Simulation summary

* orthorhombic AsCuIn4LiPS4 [Pmn2_1]: r2SCAN-L (remark: doubtful: it includes the strain energy of another functional's geometry) excess enthalpy over a mechanical mixture of Pmn21 LiCuIn4As2S4 and Pmn21 LiCuIn4P2S4 1.627 meV per atom